- MgCdGa (space group I-4m2), on the lattice of MgCdSi: PBEsol mean distance to the closest neighbouring atom 2.782 angstrom, average distance from the Ga site to its 6 nearest neighbors 2.784 angstrom
- TaCrMo₂N₄ (space group P-6m2, No. 187), -2.25% uniaxial strain along [11-20], other dimensions held: PBEsol mean distance to the closest neighbouring atom 2.105 angstrom, minimum first-shell distance around Ta 2.152 angstrom, longest Ta–X distance (X = first-shell neighbor) 2.164 angstrom
- MoZrSe₄ (space group P-6m2, No. 187), +2% biaxial strain in the (0001) plane, other dimensions held: rev-vdW-DF2 mean distance to the closest neighbouring atom 2.644 angstrom, minimum first-shell distance around Se 2.603 angstrom, longest Se–X distance (X = first-shell neighbor) 2.686 angstrom
- CuSn₃O₄ (space group P4mm, No. 99), +1% biaxial strain in the (001) plane, other dimensions held: rev-vdW-DF2 mean distance to the closest neighbouring atom 2.148 angstrom, minimum first-shell distance around Sn 2.248 angstrom, longest Sn–X distance (X = first-shell neighbor) 2.269 angstrom
- TiSSe, sheet: PBEsol mean distance to the closest neighbouring atom 2.443 angstrom, z_max − z_min of the atomic positions 2.973 angstrom, lattice parameter a 3.412 angstrom, average distance from the Ti site to its 6 nearest neighbors 2.470 angstrom
- TiSTe, sheet, -2% biaxial strain in its plane: PBE mean distance to the closest neighbouring atom 2.529 angstrom, z_max − z_min of the atomic positions 3.185 angstrom, minimum first-shell distance around Ti 2.393 angstrom, longest Ti–X distance (X = first-shell neighbor) 2.393 angstrom
- BeHgZn₂Te₄ (space group C2, No. 5), +2.4% biaxial strain in the (001) plane, other dimensions held: PBEsol mean distance to the closest neighbouring atom 2.630 angstrom, minimum first-shell distance around Hg 2.812 angstrom, longest Hg–X distance (X = first-shell neighbor) 2.829 angstrom
- GeWO₅ (space group Pmn2₁, No. 31), on the lattice of SnWO5: PBE mean distance to the closest neighbouring atom 1.902 angstrom, average distance from the Ge site to its 5 nearest neighbors 2.010 angstrom
- In₄TeSeS₂ (space group P3m1, No. 156): PBE+D3(BJ) mean distance to the closest neighbouring atom 2.643 angstrom, lattice parameter a 4.022 angstrom, average distance from the In site to its 4 nearest neighbors 2.679 angstrom
- TiVHg (space group I4mm), on the lattice of ScVHg: PBEsol mean distance to the closest neighbouring atom 2.849 angstrom, average distance from the Ti site to its 12 nearest neighbors 2.951 angstrom
- orthorhombic MnCoSi (space group Pnma), +1.5% shear strain between [010] and [100]: PBE mean distance to the closest neighbouring atom 2.336 angstrom, minimum first-shell distance around Mn 2.497 angstrom, longest Mn–X distance (X = first-shell neighbor) 2.762 angstrom
- Mg₄ZnO₅ (space group Immm, No. 71), on the lattice of Mg4CdO5: LDA mean distance to the closest neighbouring atom 2.133 angstrom, average distance from the Zn site to its 6 nearest neighbors 2.157 angstrom
- Ag₆GaBi (space group Pmm2, No. 25), -2.25% biaxial strain in the (001) plane, other dimensions held: PBE mean distance to the closest neighbouring atom 2.882 angstrom, minimum first-shell distance around Ga 2.943 angstrom, longest Ga–X distance (X = first-shell neighbor) 3.093 angstrom
- InAl₂As₃ (space group C222, No. 21), +1.6% uniaxial strain along [010], other dimensions held: PBEsol mean distance to the closest neighbouring atom 2.504 angstrom, minimum first-shell distance around Al 2.478 angstrom, longest Al–X distance (X = first-shell neighbor) 2.497 angstrom
- Bi2GaSbTe6, sheet: PBE mean distance to the closest neighbouring atom 2.933 angstrom, z_max − z_min of the atomic positions 7.653 angstrom, lattice parameter a 4.264 angstrom, unit-cell parameter b 7.549 angstrom, average distance from the Ga site to its 6 nearest neighbors 3.027 angstrom
- Ba₂SrZr₃O₉ (space group P4/mmm, No. 123), on the lattice of Ba2SrTi3O9: PBE mean distance to the closest neighbouring atom 2.154 angstrom, average distance from the Zr site to its 6 nearest neighbors 1.996 angstrom